DFT results

## NbTaS₃Se in P3m1, Sb substitutional on Nb, 1 in 4
PET-MAD-S 1.6 (machine-learned potential) results
remark: doubtful: it includes the strain energy of another functional's geometry
substitution energy E_sub: 4.14 eV

## lonsdaleite (C) in P63/mmc, (0001) surface, 18.7 Å film, hydrogen-capped
PBEsol results
ionization potential (IP): 3.06 eV

## ZnAlGaSe4 in I-4
r2SCAN results
computed bandgap energy: 2.54 eV

## Te₁₁Se in P1, neutral Te vacancy (site 4 of 6), 36-atom cell, Te-rich
MACE-MPA-0 (machine-learned potential) results
remark: doubtful: it relaxed to a cell whose proportions differ from the given one's by over 8%
defect formation energy: 0.18 eV

## chalcopyrite AgAlSe2 in I-42d
PET-MAD-S 1.6+D3(BJ) (machine-learned potential) results
formation energy per atom: -0.72 eV atom⁻¹

## magnesium tungsten molybdenum oxide Mg₂WMoO₈ in C2
PBE results
ρ: 4.768 g/cc
average nearest-neighbor distance: 1.859 angstrom
unit-cell parameter a: 6.314 angstrom
cell parameter along the b axis: 13.39 angstrom
lattice parameter c: 4.883 angstrom
interaxial angle β in the conventional cell: 129.6 °

## Cd₂SnO₄ (cadmium stannate) in Fd3̄m
r2SCAN results
remark: doubtful: it includes the strain energy of another functional's geometry
formation energy per atom: -1.46 eV atom⁻¹

## HfSnS4 in I41/a, (110) surface, 4.4 Å film
PBE results
computed smallest direct gap: 1.346 eV

## Hf₃Sb₂S₃ in P6̄2m
HSE06 results
computed bandgap energy: 0.00 eV

## As₂Se₃ (arsenic triselenide) in R3̄m, 2D slab, 2 layers
r2SCAN+rVV10 results
ionization potential (IP): 5.28 eV

## (100)-oriented AlGa₂PAs₂ surface in I4̄m2, 4.0 Å film
PW91 results
remark: doubtful: it includes the strain energy of another functional's geometry
surface energy per unit area: 0.53 J m-2

## WMoSSe3 in P3m1
PBE+D3(BJ) results
computed largest gap near E_F: 0.745 eV
computed energy separation between the highest filled and lowest empty states: 0.745 eV

## SrTe (strontium telluride), (001)-oriented slab, about 13 Å thick
r2SCAN results
computed bandgap energy: 2.28 eV

## molybdenum tungsten oxide MoW₃O₁₂ in Im3̄m
r2SCAN results
remark: doubtful: the cell and its end members may not have kept one structure
enthalpy of mixing ΔH_mix from the Pm3̄m end members WO₃ and MoO₃: 1.122 meV atom⁻¹

## platinum palladium silicide PtPdSi₂ in Pmc2₁, (010) slab, 12.2 Å film
PBEsol results
computed bandgap energy: 0.00 eV

## gallium aluminum arsenide GaAl₃As₄ in P2/m, Si substitutional on Al (site 3 of 3), 1 in 12
PET-OMat-S (machine-learned potential) results
substitution energy E_sub: 0.69 eV